crystal & space group & theory & result \\
\hline
K2Pd3Se4 & Fddd & r2SCAN+rVV10 & mean force-constant self-term for K 20 N/m; mean force-constant self-term for Pd 166 N/m; mean force-constant self-term for Se 123 N/m \\
Ba3YInS6 & R-3c & r2SCAN+rVV10 & mean force-constant self-term for Ba 70 N/m; mean force-constant self-term for Y 135 N/m; mean force-constant self-term for In 131 N/m; mean force-constant self-term for S 90 N/m \\
CaCu5-type YCu$_{5}$ & P6/mmm & r²SCAN & mean force-constant self-term for Y 90 N/m; mean force-constant self-term for Cu 110 N/m \\
Ca$_{3}$(SeO$_{4}$)(TeO$_{3}$)$_{2}$ & P2$_{1}$ & r²SCAN & mean force-constant self-term for Ca 123 N/m; mean force-constant self-term for Te 530 N/m; mean force-constant self-term for Se 934 N/m; mean force-constant self-term for O 231 N/m \\
SrCaTeSe & R3m & r2SCAN+rVV10 & mean force-constant self-term for Sr 75 N/m; mean force-constant self-term for Ca 66 N/m; mean force-constant self-term for Te 80 N/m; mean force-constant self-term for Se 70 N/m \\
Ag$_{2}$Cu$_{2}$O$_{3}$ & I4$_{1}$/amd & r²SCAN & mean force-constant self-term for Ag 136 N/m; mean force-constant self-term for Cu 224 N/m; mean force-constant self-term for O 201 N/m \\
La$_{5}$Y$_{3}$O$_{12}$ & I2$_{1}$2$_{1}$2$_{1}$ & r²SCAN & mean force-constant self-term for La 217 N/m; mean force-constant self-term for Y 205 N/m; mean force-constant self-term for O 128 N/m \\
Ba$_{2}$Ca$_{2}$SbAsO & I4mm & r2SCAN+rVV10 & mean force-constant self-term for Ba 66 N/m; mean force-constant self-term for Ca 90 N/m; mean force-constant self-term for Sb 83 N/m; mean force-constant self-term for As 64 N/m; mean force-constant self-term for O 85 N/m \\
BiMnO(PO$_{4}$) & P2$_{1}$/c & r2SCAN+U & mean force-constant self-term for Bi 214 N/m; mean force-constant self-term for Mn 136 N/m; mean force-constant self-term for P 964 N/m; mean force-constant self-term for O 284 N/m \\
Ba$_{2}$TaVO$_{6}$ & I4/mmm & r2SCAN+U & mean force-constant self-term for Ba 125 N/m; mean force-constant self-term for Ta 468 N/m; mean force-constant self-term for V 266 N/m; mean force-constant self-term for O 181 N/m \\
Fe$_{3}$Co$_{4}$Al & P4/mmm & r²SCAN & mean force-constant self-term for Fe 198 N/m; mean force-constant self-term for Co 194 N/m; mean force-constant self-term for Al 172 N/m \\
MgIn$_{2}$P$_{2}$ & P6$_{3}$/mmc & r²SCAN & mean force-constant self-term for Mg 43 N/m; mean force-constant self-term for In 118 N/m; mean force-constant self-term for P 107 N/m \\
cesium hexafluoroiridate(IV) & P-3m1 & r²SCAN & mean force-constant self-term for Cs 35 N/m; mean force-constant self-term for Ir 798 N/m; mean force-constant self-term for F 113 N/m \\
MnPd$_{2}$ & Pnma & r²SCAN & mean force-constant self-term for Mn 105 N/m; mean force-constant self-term for Pd 131 N/m \\
WMoF$_{6}$ & R-3 & r2SCAN+U & mean force-constant self-term for W 446 N/m; mean force-constant self-term for Mo 426 N/m; mean force-constant self-term for F 137 N/m \\
tetragonal TbNi₂Ge₂ & No. 139 & r²SCAN & mean force-constant self-term for Tb 96 N/m; mean force-constant self-term for Ni 118 N/m; mean force-constant self-term for Ge 170 N/m \\
cobalt dioxide & C2/m & r2SCAN+U+rVV10 & mean force-constant self-term for Co 532 N/m; mean force-constant self-term for O 262 N/m \\
Y$_{2}$SeS$_{2}$ & Immm & r2SCAN+rVV10 & mean force-constant self-term for Y 138 N/m; mean force-constant self-term for Se 91 N/m; mean force-constant self-term for S 116 N/m \\
Ba$_{2}$Sc$_{2}$O$_{5}$ & Pbam & r²SCAN & mean force-constant self-term for Ba 109 N/m; mean force-constant self-term for Sc 288 N/m; mean force-constant self-term for O 143 N/m \\
Ag$_{2}$MnTeO$_{6}$ & R3 & r2SCAN+U & mean force-constant self-term for Ag 53 N/m; mean force-constant self-term for Mn 448 N/m; mean force-constant self-term for Te 664 N/m; mean force-constant self-term for O 215 N/m \\
KZnAs & P6$_{3}$/mmc & r2SCAN+rVV10 & mean force-constant self-term for K 33 N/m; mean force-constant self-term for Zn 105 N/m; mean force-constant self-term for As 121 N/m \\
MgCd2Te3 & Cc & r2SCAN+rVV10 & mean force-constant self-term for Mg 81 N/m; mean force-constant self-term for Cd 76 N/m; mean force-constant self-term for Te 102 N/m \\
barium selenate & P2$_{1}$/c & r²SCAN & mean force-constant self-term for Ba 91 N/m; mean force-constant self-term for Se 956 N/m; mean force-constant self-term for O 254 N/m \\
Mg2ZnO3 & Cc & r²SCAN & mean force-constant self-term for Mg 221 N/m; mean force-constant self-term for Zn 175 N/m; mean force-constant self-term for O 211 N/m \\